[PBEsol on rescaled r2SCAN geometries] copper (Fm-3m), interstitial carbon atom paired with a substitutional chlorine atom on the copper site, 108-atom host supercell (remark: not checked against measurements; only an order of magnitude, with no vibrational entropy): log₁₀ K_eq for the pairing reaction X + Y ⇌ XY at 100 °C (dilute limit, concentrations normalized per host atom) = 3.4, log₁₀ K_eq for the pairing reaction X + Y ⇌ XY at 400 °C (dilute limit, concentrations normalized per host atom) = 2.3
[RPBE on rescaled r2SCAN geometries] aluminum (Fm-3m), O-S pair, with O interstitial and S substituting off-center for Al,, 108-atom host supercell (remark: not checked against measurements; takes r2SCAN's k-mesh correction, which is too large for this functional; may include binding to the vacancy beside S; only an order of magnitude, with no vibrational entropy): log₁₀ K_eq for the pairing reaction X + Y ⇌ XY at 100 °C (dilute limit, concentrations normalized per host atom) = 4.0, log₁₀ K_eq for the pairing reaction X + Y ⇌ XY at 400 °C (dilute limit, concentrations normalized per host atom) = 2.5